crystal & space group & method & result \\
\hline
PbSiO3 & R-3 & r2SCAN+rVV10 & Λ50 at room temperature (phonon BTE, r2SCAN) 112.2 nm; directionally averaged lattice thermal conductivity κl at room temperature for a monoisotopic composition (Peierls–Boltzmann equation, r2SCAN) 14.68 W/m·K; τ_4ph⁻¹/τ_tot⁻¹ for heat-carrying modes (r2SCAN-BTE, T = 300 K) 2.7 % \\
Mn3CrSe6 & #148 & r2SCAN & Λ50 at room temperature (phonon BTE, r2SCAN) 18.2 nm; τ_4ph⁻¹/τ_tot⁻¹ for heat-carrying modes (r2SCAN-BTE, T = 300 K) 6.1 % \\
Zr3AuS & #63 & r2SCAN & Λ50 at room temperature (phonon BTE, r2SCAN) 15.0 nm; τ_4ph⁻¹/τ_tot⁻¹ for heat-carrying modes (r2SCAN-BTE, T = 300 K) 6.0 %; κL(isotopically pure)/κL(natural) − 1 (r2SCAN, 300 K) 5.34 % \\
Gd3SbO3 & C2/m & r2SCAN & Λ50 at room temperature (phonon BTE, r2SCAN) 23.6 nm; τ_4ph⁻¹/τ_tot⁻¹ for heat-carrying modes (r2SCAN-BTE, T = 300 K) 11.1 % \\